PBEsol predicts that VTiCN [P2/m] has a wavenumber of the lowest-lying optical phonon at the Brillouin zone centre (negative if imaginary) of 90.58 cm-1. RS-DDH gives Ba2LaTaO6 (barium lanthanum tantalum oxide) [I4/m, tetragonal] a theoretical minimum direct energy gap of 5.839 eV. PET-OMAD-S (machine-learned potential) predicts that AlPS2TeSe [P1, triclinic] (m/n superlattice, m = 1, n = 1) has an elastic-constant Debye temperature T_D of 204.4 K. TASK predicts that Al3P2As [I-4m2, tetragonal] (remark: doubtful) has an electron effective mass m* of 0.32 m0. PBEsol gives KCaIrH6 (potassium calcium iridium hydride) [F-43m, cubic] an E_f of -0.55 eV/atom. GFN1-xTB (tight binding) predicts that Si2Ge3C [Imm2, orthorhombic] has a H_V (empirical estimate) of 6.499 GPa, a polycrystalline longitudinal sound velocity of 6.024 km/s, a speed of sound (shear waves, polycrystal) of 3.253 km/s and an elastic-constant Debye temperature T_D of 401.9 K. r2SCAN predicts that Sn5Te (tin telluride) [C2/m, monoclinic] has an avg. NN distance at the Sn site (10 neighbors) of 3.381 angstrom. MACE-MPA-0 (machine-learned potential) gives Cd4Zn2SeS3Te2 [C2, monoclinic] (remark: without LO-TO splitting) a highest phonon wavenumber at q = 0 (without LO–TO splitting) of 258 cm-1. LDA gives KMgPCl6 [P312, trigonal] ((10-10) in-plane biaxial strain of +2.4%) a strain-induced change in total energy of 2.855 meV per atom and an average in-plane stress (tensile positive) of 0.703 GPa. LDA predicts that Ta4Rh4Ga2BiSb [I-4, tetragonal] has a theoretical energy band gap of 0.69 eV. SCAN gives WRu2Zn [Fm-3m] (at 10 GPa) a volume of 13.5 Å³ per atom. rev-vdW-DF2 predicts that the W-Al compound W2Al [I4/mmm, tetragonal] (with the lattice vectors of V2Al) has a wavenumber of the lowest-lying optical phonon at the Brillouin zone centre (negative if imaginary) of 168.5 cm-1.